* trigonal BTe (#164): LDA (remark: without LO-TO splitting) maximum zone-center phonon frequency (no LO-TO splitting) 1009 cm-1